Computed values

[r2SCAN+D4] C₆H₂O₄Cl₂ [P2₁/c]: formation energy = -0.51 eV/atom
[DFT (LDA)] Hf₃Ni₃Sb₄ [I4̄3d], compare: mixture: volume in LDA = 17.63 Å³ per atom, formation energy in LDA = -0.646 eV per atom
[DFT (r2SCAN)] Li4Sr3Ti2N6 [C2/m]: formation energy = -1.15 eV/atom
[DFT (r2SCAN)] BeMnN₂ [I4̄2d]: formation energy = -0.60 eV/atom
[DFT (PBEsol)] LiSrC₂N [Pm]: density = 3.14 g/cm³
[r2SCAN+U] Ni₇O₈ [Cmmm]: density = 6.28 g/cm³, energy above competing phases = 24 meV/atom
[DFT (PBEsol)] LiGeIrO4 [Imma]: calculated least direct gap = 1.99 eV
[DFT (PBE)] BaBeSbH [P3m1]: calculated least direct gap = 2.11 eV